DFT results

ferroelectric o-phase (Pca21) Hf0.5Zr0.5O2 (001) layer between two grounded Zr-terminated ZrB2 (0001) contacts, 8 cation planes thick, ordered alloy, AlB2-type ZrB2 strained to fit the film, abrupt single-domain model, polarization counted from cubic fluorite, at the interface that the polarization points toward; r2SCAN+rVV10 (remark: not checked against measurements; the film became distorted at an interface; the film reconstructed here); areal density of contacts from the film's Zr to the electrode's Zr 13.9 per nm²; shortest length of contacts from the film's Zr to the electrode's Zr 3.18 Å; mean length of contacts from the film's Zr to the electrode's Zr 3.50 Å